Computed values

| formula | space group | functional | calculated k-mesh bandgap (can be wider than the actual bandgap, values under 0.1 eV given as 0) [eV] |
|---|---|---|---|
| hexagonal CaCo₂Ag₃ | P6/mmm, no. 191 | GGA-PBE | 0.00 |